a-Ta0.27Te0.73O2.135 / r²SCAN+rVV10 (remark: a learned potential made the glass; this method failed its lab check; its conductivities tend to be low) / kAF (T = 600 K): 0.637 W m-1 K-1
a-Zn0.65W0.2Ga0.15O1.475 / r²SCAN+rVV10 (remark: a learned potential made the glass; this method failed its lab check; its conductivities tend to be low) / kAF (T = 100 K): 0.384 W m-1 K-1 / kAF (T = 150 K): 0.482 W m-1 K-1 / kAF (T = 200 K): 0.545 W m-1 K-1 / kAF (T = 250 K): 0.586 W m-1 K-1 / kAF (T = 400 K): 0.652 W m-1 K-1 / kAF (T = 500 K): 0.672 W m-1 K-1
amorphous As40Se43Te17 / r²SCAN+rVV10 (remark: a learned potential made the glass; this method failed its lab check; its conductivities tend to be low) / kAF (T = 100 K): 0.123 W m-1 K-1 / kAF (T = 150 K): 0.130 W m-1 K-1 / kAF (T = 200 K): 0.133 W m-1 K-1 / kAF (T = 250 K): 0.134 W m-1 K-1 / kAF (T = 400 K): 0.135 W m-1 K-1 / kAF (T = 500 K): 0.136 W m-1 K-1
a-As50Ge8In10Se32 / r²SCAN+rVV10 (remark: a learned potential made the glass; this method failed its lab check; its conductivities tend to be low) / kAF (T = 100 K): 0.158 W m-1 K-1 / kAF (T = 150 K): 0.168 W m-1 K-1 / kAF (T = 200 K): 0.173 W m-1 K-1 / kAF (T = 250 K): 0.175 W m-1 K-1 / kAF (T = 400 K): 0.178 W m-1 K-1 / kAF (T = 500 K): 0.178 W m-1 K-1
amorphous Sn42Mg30Zr20Zn8 oxide / r²SCAN+rVV10 (remark: a learned potential made the glass; this method failed its lab check; its conductivities tend to be low) / kAF (T = 100 K): 0.436 W m-1 K-1 / kAF (T = 150 K): 0.612 W m-1 K-1 / kAF (T = 200 K): 0.738 W m-1 K-1 / kAF (T = 250 K): 0.825 W m-1 K-1 / kAF (T = 400 K): 0.961 W m-1 K-1 / kAF (T = 500 K): 1.00 W m-1 K-1
a-Sn0.6In0.4O1.8 / r²SCAN+rVV10 (remark: a learned potential made the glass; this method failed its lab check; its conductivities tend to be low) / kAF (T = 100 K): 0.431 W m-1 K-1 / kAF (T = 150 K): 0.571 W m-1 K-1 / kAF (T = 200 K): 0.669 W m-1 K-1 / kAF (T = 250 K): 0.738 W m-1 K-1 / kAF (T = 400 K): 0.846 W m-1 K-1 / kAF (T = 500 K): 0.879 W m-1 K-1
a-Si0.81La0.19O1.905 / r²SCAN+rVV10 (remark: a learned potential made the glass; this method failed its lab check; its conductivities tend to be low) / kAF (T = 600 K): 0.871 W m-1 K-1
a-Zn0.6In0.24W0.16O1.44 / r²SCAN+rVV10 (remark: a learned potential made the glass; this method failed its lab check; its conductivities tend to be low) / kAF (T = 100 K): 0.415 W m-1 K-1 / kAF (T = 150 K): 0.534 W m-1 K-1 / kAF (T = 200 K): 0.614 W m-1 K-1 / kAF (T = 250 K): 0.668 W m-1 K-1 / kAF (T = 400 K): 0.752 W m-1 K-1 / kAF (T = 500 K): 0.778 W m-1 K-1
a-Si–C–H (25 at.% Si, 48 at.% C and 27 at.% H, density 2.115 g/cm³) / r²SCAN+rVV10 (remark: a learned potential made the glass; this method failed its lab check; its conductivities tend to be low) / kAF (T = 100 K): 0.334 W m-1 K-1 / kAF (T = 150 K): 0.510 W m-1 K-1 / kAF (T = 200 K): 0.638 W m-1 K-1 / kAF (T = 250 K): 0.728 W m-1 K-1 / kAF (T = 400 K): 0.873 W m-1 K-1 / kAF (T = 500 K): 0.919 W m-1 K-1
amorphous Al49Y24Hf18Zr9 oxide / r²SCAN+rVV10 (remark: a learned potential made the glass; this method failed its lab check; its conductivities tend to be low) / kAF (T = 100 K): 0.416 W m-1 K-1 / kAF (T = 150 K): 0.603 W m-1 K-1 / kAF (T = 200 K): 0.743 W m-1 K-1 / kAF (T = 250 K): 0.846 W m-1 K-1 / kAF (T = 400 K): 1.02 W m-1 K-1 / kAF (T = 500 K): 1.07 W m-1 K-1
amorphous Ge28As26Sb15Se31 / r²SCAN+rVV10 (remark: a learned potential made the glass; this method failed its lab check; its conductivities tend to be low) / kAF (T = 100 K): 0.161 W m-1 K-1 / kAF (T = 150 K): 0.171 W m-1 K-1 / kAF (T = 200 K): 0.175 W m-1 K-1 / kAF (T = 250 K): 0.177 W m-1 K-1 / kAF (T = 400 K): 0.180 W m-1 K-1 / kAF (T = 500 K): 0.180 W m-1 K-1
amorphous In50Hf26Zr24 oxide / r²SCAN+rVV10 (remark: a learned potential made the glass; this method failed its lab check; its conductivities tend to be low) / kAF (T = 600 K): 0.990 W m-1 K-1
a-Si–C–H (31 at.% Si, 38 at.% C and 31 at.% H, density 2.325 g/cm³) / r²SCAN+rVV10 (remark: a learned potential made the glass; this method failed its lab check; its conductivities tend to be low) / kAF (T = 600 K): 1.21 W m-1 K-1
amorphous La50Hf20Y16Ta14 oxide / r²SCAN+rVV10 (remark: a learned potential made the glass; this method failed its lab check; its conductivities tend to be low) / kAF (T = 600 K): 0.842 W m-1 K-1
a-Te0.8571Ge0.1429 / r²SCAN+rVV10 (remark: a learned potential made the glass; this method failed its lab check; its conductivities tend to be low) / kAF (T = 600 K): 0.132 W m-1 K-1
a-Mg0.5Zr0.5O1.5 / r²SCAN+rVV10 (remark: a learned potential made the glass; this method failed its lab check; its conductivities tend to be low) / kAF (T = 600 K): 1.30 W m-1 K-1
a-C (density 3.079 g/cm³) / r²SCAN+rVV10 (remark: a learned potential made the glass; this method failed its lab check; its conductivities tend to be low) / kAF (T = 100 K): 0.484 W m-1 K-1 / kAF (T = 150 K): 0.961 W m-1 K-1 / kAF (T = 200 K): 1.46 W m-1 K-1 / kAF (T = 250 K): 1.92 W m-1 K-1 / kAF (T = 400 K): 2.93 W m-1 K-1 / kAF (T = 500 K): 3.34 W m-1 K-1
amorphous Si50Y32Al18 oxide / r²SCAN+rVV10 (remark: a learned potential made the glass; this method failed its lab check; its conductivities tend to be low) / kAF (T = 100 K): 0.408 W m-1 K-1 / kAF (T = 150 K): 0.559 W m-1 K-1 / kAF (T = 200 K): 0.663 W m-1 K-1 / kAF (T = 250 K): 0.737 W m-1 K-1 / kAF (T = 400 K): 0.865 W m-1 K-1 / kAF (T = 500 K): 0.910 W m-1 K-1
a-HfSiOxNy (Hf:Si = 70:30, O:N = 50:50) / r²SCAN+rVV10 (remark: a learned potential made the glass; this method failed its lab check; its conductivities tend to be low) / kAF (T = 600 K): 0.862 W m-1 K-1
a-H6O9Si85 (density 2.171 g/cm³) / r²SCAN+rVV10 (remark: a learned potential made the glass; this method failed its lab check; its conductivities tend to be low) / kAF (T = 600 K): 0.698 W m-1 K-1
amorphous Al69Si31 oxynitride with 32% N / r²SCAN+rVV10 (remark: a learned potential made the glass; this method failed its lab check; its conductivities tend to be low) / kAF (T = 100 K): 0.517 W m-1 K-1 / kAF (T = 150 K): 0.823 W m-1 K-1 / kAF (T = 200 K): 1.06 W m-1 K-1 / kAF (T = 250 K): 1.23 W m-1 K-1 / kAF (T = 400 K): 1.53 W m-1 K-1 / kAF (T = 500 K): 1.63 W m-1 K-1
amorphous Si71P29 oxide / r²SCAN+rVV10 (remark: a learned potential made the glass; this method failed its lab check; its conductivities tend to be low) / kAF (T = 600 K): 0.959 W m-1 K-1
amorphous Si68H20N12 at 2.154 g/cm³ / r²SCAN+rVV10 (remark: a learned potential made the glass; this method failed its lab check; its conductivities tend to be low) / kAF (T = 100 K): 0.356 W m-1 K-1 / kAF (T = 150 K): 0.471 W m-1 K-1 / kAF (T = 200 K): 0.540 W m-1 K-1 / kAF (T = 250 K): 0.582 W m-1 K-1 / kAF (T = 400 K): 0.640 W m-1 K-1 / kAF (T = 500 K): 0.656 W m-1 K-1
a-Pb0.29Zn0.17La0.1Te0.44O1.49 / r²SCAN+rVV10 (remark: a learned potential made the glass; this method failed its lab check; its conductivities tend to be low) / kAF (T = 600 K): 0.455 W m-1 K-1